Computed values

Task: estimate the DFT (r2SCAN) result for Ge2 Ni1 Ru1 Sr1 in I-4m2.
Answer: formation enthalpy -0.55 eV per atom

Task: estimate the AM05 result for Pb4 S3 Se2 Sn1 in I4/mmm.
Answer: formation enthalpy -0.47 eV per atom

Q: What does DFT (r2SCAN) give for Co2 Sc4 Sn5 in C2/m?
A: The formation enthalpy is -0.47 eV per atom.

Task: estimate the DFT (r2SCAN) result for Hf4 Mn1 in Ibam (remark: doubtful: it includes the strain energy of another functional's geometry).
Answer: formation enthalpy 0.09 eV per atom